formula & symmetry & method & remark & result & measured \\
\hline
Sn$_{2}$Ge$_{7}$C$_{3}$ & P3m1, #156 & MACE-MPA-0 (machine-learned potential) & - & G$_{H}$ 15.80 GPa; Young's modulus E in the Hill approximation 43.22 GPa; single-crystal elastic constant C11 77.75 GPa; single-crystal elastic constant C12 38.10 GPa; single-crystal elastic constant C13 43.37 GPa; single-crystal elastic constant C33 88.84 GPa & - \\
Li$_{2}$MnSnS$_{4}$ & I-42m, #121 & MACE-MPA-0 (machine-learned potential) & - & G$_{H}$ 17.24 GPa; Young's modulus E in the Hill approximation 45.33 GPa; single-crystal elastic constant C11 57.87 GPa; single-crystal elastic constant C12 39.76 GPa; single-crystal elastic constant C13 30.92 GPa; single-crystal elastic constant C33 51.04 GPa & - \\
RuV$_{2}$NbO$_{8}$ & C2/m, #12 & PET-OMat-S (machine-learned potential) & - & G$_{H}$ 95.58 GPa; Young's modulus E in the Hill approximation 245.3 GPa & - \\
TaNbCN & Cm, #8 & MACE-MPA-0 (machine-learned potential) & - & G$_{H}$ 152.5 GPa; Young's modulus E in the Hill approximation 395.3 GPa; Voigt-Reuss-Hill Poisson ratio ν$_{VRH}$ 0.296; isotropic aggregate V$_{P}$ 6.827 km/s; polycrystalline transverse sound velocity 3.673 km/s; Debye temperature (elastic) 548.7 K & - \\
Ru3Ir2Co & P-3m1 & PET-OMat-S (machine-learned potential) & - & G$_{H}$ 178.8 GPa; Young's modulus E in the Hill approximation 442.0 GPa; single-crystal elastic constant C11 560.9 GPa; single-crystal elastic constant C12 165.9 GPa; single-crystal elastic constant C13 123.9 GPa; single-crystal elastic constant C33 566.2 GPa & - \\
Hg2SSe & P-4m2 & Stillinger-Weber (force field) & - & G$_{H}$ 21.27 GPa; Young's modulus E in the Hill approximation 56.99 GPa; single-crystal elastic constant C11 90.50 GPa; single-crystal elastic constant C12 38.99 GPa; single-crystal elastic constant C13 48.67 GPa; single-crystal elastic constant C33 80.33 GPa & - \\
SrHfMn$_{2}$Ga$_{10}$ & Pmmm, #47 & MACE-MPA-0 (machine-learned potential) & - & G$_{H}$ 41.84 GPa; Young's modulus E in the Hill approximation 102.7 GPa & - \\
HfNb3S8 & Cmmm & MACE-MPA-0 (machine-learned potential) & - & G$_{H}$ 40.20 GPa; Young's modulus E in the Hill approximation 104.9 GPa & - \\
Zr$_{3}$Si$_{3}$N$_{8}$ & C2, #5 & PET-OMAD-S+D3(BJ) (machine-learned potential) & - & G$_{H}$ 67.97 GPa; Young's modulus E in the Hill approximation 180.3 GPa; Voigt-Reuss-Hill Poisson ratio ν$_{VRH}$ 0.326; isotropic aggregate V$_{P}$ 7.374 km/s; polycrystalline transverse sound velocity 3.747 km/s; Debye temperature (elastic) 553.7 K & - \\
vacancy-ordered double perovskite Rb$_{2}$SeBr$_{6}$ & Fm-3m, #225 & MACE-MPA-0 (machine-learned potential) & - & G$_{H}$ 4.89 GPa; Young's modulus E in the Hill approximation 12.74 GPa; single-crystal elastic constant C11 15.55 GPa; single-crystal elastic constant C12 8.37 GPa; single-crystal elastic constant C44 6.01 GPa; Voigt-Reuss-Hill Poisson ratio ν$_{VRH}$ 0.303 & - \\
AuCdSn$_{2}$ & P-3m1, #164 & PET-OMat-S (machine-learned potential) & - & G$_{H}$ 9.98 GPa; Young's modulus E in the Hill approximation 27.73 GPa; single-crystal elastic constant C11 57.92 GPa; single-crystal elastic constant C12 37.43 GPa; single-crystal elastic constant C13 27.55 GPa; single-crystal elastic constant C33 73.78 GPa & - \\
L12-ordered CoPd$_{3}$ & - & EAM (force field) & - & G$_{H}$ 62.32 GPa; Young's modulus E in the Hill approximation 169.7 GPa; single-crystal elastic constant C11 252.1 GPa; single-crystal elastic constant C12 179.6 GPa; single-crystal elastic constant C44 89.64 GPa; Voigt-Reuss-Hill Poisson ratio ν$_{VRH}$ 0.361 & - \\
InGa$_{2}$AlO$_{6}$ & R3, #146 & MACE-MPA-0 (machine-learned potential) & - & G$_{H}$ 83.65 GPa; Young's modulus E in the Hill approximation 217.8 GPa; single-crystal elastic constant C11 335.5 GPa; single-crystal elastic constant C12 155.0 GPa; single-crystal elastic constant C13 103.8 GPa; single-crystal elastic constant C33 275.9 GPa & - \\
Y$_{4}$P$_{2}$Se$_{3}$ & P-6m2, #187 & MACE-MPA-0 (machine-learned potential) & - & G$_{H}$ 15.54 GPa; Young's modulus E in the Hill approximation 42.60 GPa; single-crystal elastic constant C11 85.01 GPa; single-crystal elastic constant C12 56.05 GPa; single-crystal elastic constant C13 28.07 GPa; single-crystal elastic constant C33 102.0 GPa & - \\
Ce2YO3 & P-3m1 & SevenNet-0 (machine-learned potential) & - & G$_{H}$ 60.62 GPa; Young's modulus E in the Hill approximation 162.2 GPa; single-crystal elastic constant C11 242.5 GPa; single-crystal elastic constant C12 123.9 GPa; single-crystal elastic constant C13 136.3 GPa; single-crystal elastic constant C33 225.3 GPa & - \\
SrAgSeH & P4/nmm, #129 & DFT (PBE) & - & G$_{H}$ 24.04 GPa; Young's modulus E in the Hill approximation 61.01 GPa; single-crystal elastic constant C11 90.85 GPa; single-crystal elastic constant C12 25.24 GPa; single-crystal elastic constant C13 32.20 GPa & - \\
Pb$_{2}$TiSiO$_{6}$ & P4/mmm, #123 & SevenNet-l3i5 (machine-learned potential) & - & G$_{H}$ 94.56 GPa; Young's modulus E in the Hill approximation 244.3 GPa; single-crystal elastic constant C11 360.5 GPa; single-crystal elastic constant C12 108.2 GPa; single-crystal elastic constant C13 143.5 GPa; single-crystal elastic constant C33 261.2 GPa & - \\
CuCo4Ni3 & P-4m2 & MACE-MPA-0 (machine-learned potential) & - & G$_{H}$ 104.3 GPa; Young's modulus E in the Hill approximation 267.1 GPa; single-crystal elastic constant C11 292.9 GPa; single-crystal elastic constant C12 147.2 GPa; single-crystal elastic constant C13 161.4 GPa; single-crystal elastic constant C33 300.3 GPa & - \\
Ca$_{6}$GaN$_{5}$ & P6$_{3}$/mcm, #193 & DFT (PBE) & - & G$_{H}$ 28.30 GPa; Young's modulus E in the Hill approximation 74.94 GPa; single-crystal elastic constant C11 140.4 GPa; single-crystal elastic constant C12 52.37 GPa; single-crystal elastic constant C13 24.63 GPa & - \\
germanium & - & DFT-LDA & - & G$_{H}$ 55.04 GPa; Young's modulus E in the Hill approximation 131.8 GPa; single-crystal elastic constant C11 127.7 GPa; single-crystal elastic constant C12 45.11 GPa; single-crystal elastic constant C44 66.73 GPa & shear modulus = 55 GPa (polycrystal, 298 K), Young's modulus = 132 GPa, C11 = 126 GPa (diamond structure, 298 K), C12 = 48.8 GPa (diamond structure, elastic wave velocity), C44 = 66.66 GPa (single crystal, 298 K) \\
ZrPtGe & F-43m, #216 & PET-MAD-S 1.6 (machine-learned potential) & - & G$_{H}$ 52.72 GPa; Young's modulus E in the Hill approximation 140.8 GPa; single-crystal elastic constant C11 193.8 GPa; single-crystal elastic constant C12 117.2 GPa; single-crystal elastic constant C44 65.28 GPa & - \\
Ba$_{2}$TiPbO$_{6}$ & Fm-3m, #225 & DFT (PBEsol) & doubtful: the cell's symmetry or starting geometry may have kept it from a lower structure & G$_{H}$ 85.30 GPa; Young's modulus E in the Hill approximation 214.6 GPa & - \\
BaSrHfRuO$_{6}$ & F-43m, #216 & MACE-MPA-0 (machine-learned potential) & - & G$_{H}$ 80.32 GPa; Young's modulus E in the Hill approximation 207.7 GPa; single-crystal elastic constant C11 296.6 GPa; single-crystal elastic constant C12 102.3 GPa; single-crystal elastic constant C44 70.70 GPa; Voigt-Reuss-Hill Poisson ratio ν$_{VRH}$ 0.293 & - \\
HgZnSSe & R3m, #160 & DFT (PBEsol) & - & G$_{H}$ 21.12 GPa; Young's modulus E in the Hill approximation 56.94 GPa; single-crystal elastic constant C11 94.12 GPa; single-crystal elastic constant C12 46.91 GPa; single-crystal elastic constant C13 43.00 GPa & - \\